DFT results

With ωB97X-D3(BJ), we obtain for the transition state of the gas-phase oxidative addition NbHCp2 + NH3 → NbH2(NH2)Cp2 (singlet pathway) a magnitude of the imaginary frequency of 1282 cm-1 and a total Hirshfeld charge on the first reactant's atoms of 0.18 e.
Calculations on the saddle point for the gas-phase SiHCl(OH)<sub>2</sub> + H<sub>2</sub>O → SiH(OH)<sub>3</sub> + HCl protonolysis reaction (singlet pathway) with ωB97X-D3(BJ) yield a magnitude of the imaginary frequency of 100 cm-1 and a total Hirshfeld charge on the first reactant's atoms of -0.29 e.